DFT results

According to DFT (PBEsol), intermetallic Ti₄LiAg (space group #123) has a lowest ω_opt(Γ) (< 0 if imaginary) of 67.77 cm^-1, a ρab (phonon-limited, 300 K) of 39.54 micro-ohm cm, a phonon contribution to the c-axis resistivity at 300 K of 35.06 micro-ohm cm, a λ of 0.324 and an electronic mean free path at T = 300 K of 5.966 nm. According to HSE12s, intermetallic SrZrCo₂ (space group #123) has a DOS near EF (about ±0.2 eV) of 0.579 states/eV per atom, a spin polarisation near the Fermi level of -10.49 % and a maximum site-projected spin moment of 1.882 Bohr magnetons. According to MS1, BaNa2La (space group P4/mmm) (remark: doubtful) has a mean magnitude of the group velocity on the Fermi surface of 2.593 10⁵ m/s. According to hybrid DFT (HSE06), Ga₄PAs₂Sb (space group #25) (using the Al₄PAs₂Sb cell parameters) has a computed band gap Eg of 1.0 eV. According to DFT (r2SCAN), Ga5AlN4As2 (space group P3m1) (on the lattice of Ga5AlN4P2) has a lowest ω_opt(Γ) (< 0 if imaginary) of 40.09 cm^-1. At the rev-vdW-DF2 level, AlB2-type HfB₂ (space group #191) (+1.5% [11-20] uniaxial strain) shows a DOS near EF (about ±0.2 eV) of 0.097 states/eV per atom, an E_strain of 3.864 meV/atom and a uniaxial normal stress (compression negative) of 8.171 GPa. At the DFT (PBEsol) level, ordered Sr₀.₅Ca₀.₅Ag (space group #123) shows a lowest ω_opt(Γ) (< 0 if imaginary) of 66.45 cm^-1, a ρab (phonon-limited, 300 K) of 13.86 micro-ohm cm, a phonon contribution to the c-axis resistivity at 300 K of 13.99 micro-ohm cm, a λ of 0.361 and an electronic mean free path at T = 300 K of 8.777 nm. According to DFT (r2SCAN), the zinc iridium fluoride ZnIrF₆ (space group #148) has an a of 4.998 Å, a c lattice constant of 13.80 Å, a ρ of 6.202 g/cc and a mean nearest-neighbour distance of 1.954 Å.